Simulation summary

a-InGaZnO$_4$ (low density, 4.75 g/cc), O atom (bonded to 2 In and 1 Zn; 3.13 Å from the defect) at an O vacancy holding one H (charge -1; as H on metal; the missing O was bonded to 2 In and 1 Zn; nearest metals In at 1.4 Å, In at 2.4 Å, Zn at 2.6 Å, Ga at 3.1 Å and In at 3.7 Å) | HSE06 on r2SCAN geometries (remark: such values missed their lab check; a learned potential made the glass; metals trap two of the electrons, and in HSE06 such forms are almost never as stable as charge +1) | quadrupole coupling C_Q of ¹⁷O 4.56 MHz